Computed values

Q: What does SevenNet-l3i5 (machine-learned potential) give for In₇Ti [Fm-3m, #225]?
A: The bulk modulus B is 47 GPa.